DFT results

When Sn6SSe2Te3 [C2/m] is calculated with PET-MAD-S 1.6 (machine-learned potential), the lowest ω_opt(Γ) (< 0 if imaginary) is -51.53 cm^-1.
We ran rev-vdW-DF2 on ZrSHCl [R3m] and found that its lowest ω_opt(Γ) (< 0 if imaginary) is 188.5 cm^-1.